Simulation summary

| Crystal | Space group | Functional | Remark | Total magnetic moment per atom [μ_B/atom] |
|---|---|---|---|---|
| W2MnPtNi2 | P4mm, no. 99 | WC | not the ground state | 0.5 |